Experiment gives ZnO (P63mc) a band gap of 3.37 eV (wurtzite, bulk).
Task: estimate the PBE+D3 result for wurtzite zinc oxide.
Answer: calculated smallest direct gap 0.735 eV

As measured, unstrained AlAs (zincblende, F-43m) has a smallest direct gap of 3.14 eV (300 K, transmission).
Q: What does GW (G0W0@PBEsol) give for zinc-blende aluminum arsenide [F-43m, No. 216] (biaxially strained by +1% in the (111) plane)?
A: The calculated smallest direct gap is 2.680 eV.